At the r2SCAN+rVV10 level, the (321) surface of TlSe-type In0.5Ga0.5Te (I4/mcm, No. 140) shows a γ_surf of 0.3 J/m^2.
At the GW (G₀W₀@r2SCAN) level, CsAgTe (Pmma) (start: r²SCAN) shows a computed VBM–CBM gap of 3.0 eV.
At the r2SCAN level, the (112) surface of SrNdAlGeO6 (P42/m) shows a γ_surf of 1.8 J/m^2.
According to the RPA on the rivals' mixture (on r2SCAN's orbitals), ordered Sr0.25Ca0.75Se0.5S0.5 (I4/mmm, No. 139) has a RPA energy with respect to decomposition products of 39 meV atom⁻¹.
According to r2SCAN, KSc4O6 (P21/m) has a net magnetic moment μ of 0.0 μB/atom.
At the r2SCAN level, CoSn3O7 (P-1, No. 2) shows a volume of 12 Å³ per atom.
According to r2SCAN, Ba13Au14Bi14 (P-3, No. 147) has an E_form of -0.9 eV/atom.
According to r2SCAN, RbW30Mo12Bi4 (Fmmm, No. 69) has a volume of 18 Å³ per atom.